Simulation summary

Calculations on FeZn3 (space group P63/mmc) with DFT (r2SCAN) yield a calculated band-gap energy of 0.00 eV.
With DFT (r2SCAN), we obtain for V5NiPd4 (space group P4/mmm, no. 123) a largest spin magnetic moment in an atom-centered sphere of 1.30 Bohr magnetons.